DFT results

AM05 predicts that triclinic AlPS2Se2 in P1 has a mean electron mass of 0.77 m_e.
GGA-PBEsol predicts that orthorhombic NaCa2Ga4 in Immm (in the SrCa2Ga4 lattice) has a mean distance to the nearest neighbour of 2.800 Å and a mean distance from the Na site to its 12 nearest neighbours of 3.376 Å.
HSE gives monoclinic AgAlSe2O8 in C2/m (at 2 GPa) a mean electron mass of 0.45 m_e.
r²SCAN predicts that Mn2CuGaN in P4/mmm (remark: not the ground state) has a density of 6.881 g/cm³, a mean distance to the nearest neighbour of 2.138 Å, a lattice constant a of 3.979 Å, a lattice constant c of 3.920 Å and a mean distance from the Cu site to its 2 nearest neighbours of 1.960 Å.
r²SCAN gives monoclinic CoPdHf3Si4 in Cm a lattice constant a of 9.716 Å, a lattice constant b of 3.971 Å, a lattice constant c of 7.708 Å, a density of 9.661 g/cm³, a mean distance to the nearest neighbour of 2.431 Å and a β of the conventional cell of 110.0 °.
LDA gives orthorhombic ordered TaAs0.5P0.5 in Imm2 (ordered Imm2 structure with 33% unlike-atom pairs) (remark: doubtful: it includes the strain energy of another functional's geometry) an energy relative to the Imm2 order with 17% unlike pairs of -1.198 meV/atom.
LDA predicts that monoclinic K4TlInCl6 in C2/m (+1.5% equibiaxial strain in (010)) has a calculated band gap of 3.3 eV.
PET-OMat-S (machine-learned potential) predicts that V4TaC5 in I4/m has a lowest optical phonon at the zone centre (negative if imaginary) of 175.4 cm⁻¹.
CHGNet 0.3.0 (machine-learned potential) gives orthorhombic AgCuHgGeSe4 in Ama2 (under uniaxial strain of -1.2% in the [100] direction) a volume of 26 Å³/atom.
TASK gives orthorhombic Ba4YSbO8 in Cmmm a hole mass (harmonic mean over directions) of 3.599 m_e.
r²SCAN gives trigonal GeC (germanium carbide) in P3m1 (at 10 GPa) (remark: without LO-TO splitting) a top optical phonon of 829 cm-1.
r²SCAN gives TaNb3As2P2 in C2 (+1.5% biaxial strain in the (001) plane) a lattice constant a of 4.870 Å, a lattice constant b of 11.78 Å, a lattice constant c of 4.768 Å, a density of 8.153 g/cm³, a mean distance to the nearest neighbour of 2.564 Å and a shortest distance from P to its first shell of neighbours of 2.547 Å.